[PBEsol] α-cristobalite SiO2(101) with a single-silanol density of 4.9 nm⁻², band of the symmetric Si-C stretch of CH3 bonded to Si (mixed with the symmetric Si-O stretch of O bonded to two Si; one mode per cell) at the reacting site before the step O-SiMe3* + ZnEt2 → O-ZnEt* + SiMe3Et (earlier: SiMe3(NMe2) binds at O-H and loses NMe2 as HNMe2), 1.6 nm² cell (remark: not checked against measurements; less sure, as it couples to atoms that were held): IR intensity per cell with the field normal to the surface = 4.9 km/mol